Within HSE06 hybrid DFT, BaYAgSe3 in Cmcm is found to have a calculated minimum vertical band gap of 2.435 eV. Within DD-RSH-CAM, CaMg5Se6 in C2/m (at 4 GPa) is found to have a calculated minimum vertical band gap of 3.976 eV. Within r2SCAN meta-GGA, stannite Cu2MgSnSe4 is found to have a calculated minimum vertical band gap of 0.224 eV. CsCdP in P4/nmm was studied in GGA-PBEsol, where its calculated minimum vertical band gap equals 0.433 eV. GaAl2B2N5 in R3m (-2.25% biaxial strain in the (0001) plane, other dimensions held) was studied in HSE06 hybrid DFT, where its calculated minimum vertical band gap equals 4.968 eV. TlNO3 in R3m was studied in LC-ωPBE, where its calculated minimum vertical band gap equals 9.806 eV. HgGaBr4 in P-1 (at 6 GPa) was studied in B1WC, where its calculated minimum vertical band gap equals 3.353 eV. Within HSE06 hybrid DFT, Ga3B2As5 in R3m is found to have a calculated minimum vertical band gap of 0.784 eV. MgSe in P42/mnm (-0.8% biaxial strain in the (100) plane) was studied in HSE06 hybrid DFT, where its calculated minimum vertical band gap equals 3.669 eV. Measurements on unstrained MgSe (zinc blende, F-43m) find a band gap of 4.05 eV (300 K). KY2NbO6 in C2/m was studied in HSE06 hybrid DFT, where its calculated minimum vertical band gap equals 5.470 eV. Ga4PAs2Sb in I-42m (on the lattice of Al4PAs2Sb) was studied in HISS+SOC, where its calculated minimum vertical band gap equals 1.421 eV. Rb2Li2ZnCdSe4 in C222 was studied in DD-PBE0, where its calculated minimum vertical band gap equals 3.133 eV. Pb3CdSe4 in C2/m (-0.75% biaxial strain in the (010) plane) was studied in TASK, where its calculated minimum vertical band gap equals 1.854 eV. Within HSE06 hybrid DFT, CdZn3S3Te in P3m1 is found to have a calculated minimum vertical band gap of 1.132 eV and an orientationally averaged effective hole mass (harmonic average) of 0.323 m_0. Within DFT-LDA, LiNbO2 in P63/mmc is found to have a calculated minimum vertical band gap of 1.647 eV. Within GGA-PBEsol, CsLaHgBr6 in P312 (at 1 GPa) is found to have a calculated minimum vertical band gap of 2.037 eV. InAl2N3 in P-3m1 (-0.8% uniaxial strain along [11-20]) was studied in HSE12, where its calculated minimum vertical band gap equals 4.639 eV. Within HSE06 hybrid DFT, ZnHgC4N4Se3S in P1 is found to have a calculated minimum vertical band gap of 3.715 eV. chalcopyrite AgTlSe2 in I-42d was studied in HISS, where its calculated minimum vertical band gap equals 0.485 eV and its orientationally averaged effective hole mass (harmonic average) equals 0.147 m_0. Within B1WC, GaAl2As3 in I-4m2 (at 1 GPa) is found to have a calculated minimum vertical band gap of 2.123 eV. Within HSE06 hybrid DFT, Tl2HSeBr in P21/m (+2.4% biaxial strain in the (001) plane) is found to have a calculated minimum vertical band gap of 2.244 eV. Within GGA-PBEsol, KAlSnO4 in I-4 is found to have a calculated minimum vertical band gap of 3.118 eV. Within HSE06 hybrid DFT, MgPbGeO4 in Pmc21 (on the lattice of CdPbGeO4) is found to have a calculated minimum vertical band gap of 0.910 eV. Within MVS, NaCaScF6 in P3 is found to have a calculated minimum vertical band gap of 7.348 eV.